Computed values

Calculations on HfSiO4 (space group I41/amd) (+1.12% shear strain between [100] and [001]) with PET-OMat-S (machine-learned potential) yield a strain energy per atom of 0.488 meV per atom and a shear stress of 1.242 GPa. Calculations on RhSi (space group P21/c) (-3.6% axial strain along [001] at fixed cross-section) with DFT (PBE) yield a mean nearest-neighbour distance of 2.395 Å, a shortest Si–X distance (X in the first shell) of 2.395 Å and a distance from silicon to the furthest atom in its first coordination sphere of 2.819 Å. Calculations on Sc2GaAlO6 (space group P-6m2) (-1.6% uniaxial strain along [0001]) with SevenNet-l3i5 (machine-learned potential) yield an average volume per atom of 11 A^3/atom. With PW91, we obtain for IrPtGeSi (space group Pm) ((001) plane strained biaxially by +3.6%) a D(E) averaged from about 0.2 eV below to about 0.2 eV above E_F of 0.194 states/eV per atom. With DFT (PBE), we obtain for Ag4FCl3 (space group P4/mmm) ((110) plane strained biaxially by -0.5%) a calculated smallest direct gap of 2.033 eV. Calculations on WMoS2Se2 (space group P-6m2) ((0001) plane strained biaxially by -0.5%) with r²SCAN+D3(BJ) (remark: without LO-TO splitting) yield a maximum zone-center phonon frequency (no LO-TO splitting) of 466 cm-1. With DFT-LDA, we obtain for SnZnS2 (space group R3m) an average volume per atom of 23 A^3/atom. With DFT (PBE), we obtain for Rb2AgTaS4 (space group Fddd) (in the unit cell of Cs2AgTaS4) (remark: doubtful) an effective mass of electrons of 0.94 m₀. Calculations on ZnGeO3 (space group C2/c) (+3.6% uniaxial strain along [001]) with PET-OMat-S (machine-learned potential) yield an average volume per atom of 14 A^3/atom. With DFT (PBEsol), we obtain for ordered Sc0.75In0.25N (space group P21/m) a ΔH_f of -1.5 eV per atom. Calculations on Cd2SnGeO6 (space group R3) with revPBE (remark: doubtful: it includes the strain energy of another functional's geometry) yield a ΔH_f of -1.2 eV per atom. With MACE-MPA-0 (machine-learned potential), we obtain for Zr4C3N (space group R-3m) ((10-10) plane strained biaxially by +0.8%) an average volume per atom of 13 A^3/atom.